First-principles data

At the revTPSS level, Nb4VGe (No. 38) (remark: doubtful: it includes the strain energy of another functional's geometry) shows an energy of mixing ΔE_mix (reference states: V5Ge and Nb5Ge, both in space group Cmmm) of 30.55 meV/atom.